Calculated properties

Calculations on HfO2: polar orthorhombic HfO2 with 2 H added, in charge state +2, structure d21ad4 with PBEsol yield an energy from the start of -0.38 eV.